First-principles data

RPBE + Boltzmann transport run on monoclinic Ni3Sn4 [C2/m] (remark: the same calculation in r2SCAN missed its lab check) finished: intrinsic (phonon) resistivity ρxx along a at 373 K = 28.8 μΩ cm, phonon-limited resistivity at 373 K, yy component, along b = 14.2 μΩ cm, phonon-limited resistivity at 373 K, zz component = 26.4 μΩ cm, ρxz at 373 K (phonon-limited) = 9.87 μΩ cm, phonon-limited electrical resistivity at 373 K, averaged over directions = 19.5 μΩ cm